Computed values

Task: estimate the DFT (PBE) result for KTlTe2 [I4/mcm].
Answer: net magnetic moment 0.00 μB per atom

Task: estimate the r2SCAN+U result for CaCo₄O₅ [Cmc2₁, orthorhombic].
Answer: net magnetic moment 0.00 μB per atom

Task: estimate the HSEsol result for Na2ZnSiTe4 [I-4].
Answer: net magnetic moment 0.00 μB per atom

Task: estimate the r2SCAN+rVV10 result for TlLuMg₃S₅ [P2₁/m, monoclinic].
Answer: net magnetic moment 0.00 μB per atom

Q: What does DFT (r2SCAN) give for Mg₄Ag₃ [P6₃/m, hexagonal]?
A: The net magnetic moment is 0.00 μB per atom.

Task: estimate the DFT (r2SCAN) result for SrCaRhH5 [Imm2].
Answer: net magnetic moment 0.00 μB per atom

Task: estimate the DFT (r2SCAN) result for K3NaS2 [Ibam].
Answer: net magnetic moment 0.00 μB per atom

Q: What does DFT (r2SCAN) give for Pr₅Ru₂O₁₂ [C2/m, monoclinic] (remark: 4f moments left out)?
A: The net magnetic moment is 0.00 μB per atom.